We ran LDA on HfZrC2 [P4/mmm] (-4.5% uniaxial strain along [100]) (remark: without LO-TO splitting) and found that its highest optical phonon frequency at Γ is 571 cm^-1.

We ran GGA-PBEsol on AgAuSn intermetallic [I4/mmm] (remark: without LO-TO splitting) and found that its highest optical phonon frequency at Γ is 149 cm^-1.